Co3Pt5 (P4/mmm), (110) surface, 9.5 Å film
functional: MACE-MPA-0 (machine-learned potential)
surface energy γ: 2.13 J/m²

tetragonal Fe5Co4Ni (#83), (110) face, thickness t = 8.8 Å
functional: EAM (force field)
surface energy γ: 1.98 J/m²

tetragonal Zr4Ag (#139), (001) face, thickness t = 10.6 Å
functional: HISS
remark: doubtful: it includes the strain energy of another functional's geometry
surface energy γ: 1.31 J/m²

Cd3Zn2Te5 (I-4m2), (100) surface, 8.9 Å film
functional: bond-order (force field)
surface energy γ: 0.63 J/m²

cubic ZrFeRhGa (#216), (110) face, thickness t = 4.3 Å
functional: r2SCAN+SOC
surface energy γ: 1.59 J/m²

AgTl3Te2 (P21/c), (010) surface, 11.1 Å film
functional: DFT (r2SCAN)
remark: doubtful: it includes the strain energy of another functional's geometry
surface energy γ: 0.30 J/m²

hexagonal NbCu2 (#194), (10-10) face, thickness t = 8.4 Å
functional: PET-MAD-S 1.6 (machine-learned potential)
surface energy γ: 2.23 J/m²

orthorhombic NiCu3 (#59), (001) face, thickness t = 12.9 Å
functional: hybrid DFT (HSE06)
remark: doubtful: it includes the strain energy of another functional's geometry
surface energy γ: 1.45 J/m²

ScZrRuIn (P4mm), (110) surface, 9.1 Å film
functional: DFT-LDA
remark: doubtful: it includes the strain energy of another functional's geometry
surface energy γ: 1.75 J/m²

orthorhombic Pd4Au3 (#71), (010) face, thickness t = 9.9 Å
functional: hybrid DFT (HSE06)
remark: doubtful: it includes the strain energy of another functional's geometry
surface energy γ: 1.35 J/m²

MgIn2Se4 (I-42m), (101) surface, 15.5 Å film
functional: MACE-MPA-0 (machine-learned potential)
surface energy γ: 0.37 J/m²

orthorhombic RuWO5 (#51), (100) face, thickness t = 9.6 Å
functional: DFT (PBEsol)
surface energy γ: 0.96 J/m²

tetragonal CsK2AsO4 (#121), (100) face, thickness t = 6.4 Å
functional: DFT (r2SCAN)
surface energy γ: 0.32 J/m²

orthorhombic GaO (#44), (110) face, thickness t = 8.6 Å
functional: DFT (PBEsol)
surface energy γ: 1.93 J/m²

tetragonal Pd2Zn5 (#127), (100) face, thickness t = 4.4 Å
functional: DFT (PBEsol)
surface energy γ: 1.30 J/m²

orthorhombic Fe2HfSi2 (#57), (010) face, thickness t = 13.9 Å
functional: DFT (r2SCAN)
remark: doubtful: it includes the strain energy of another functional's geometry
surface energy γ: 2.32 J/m²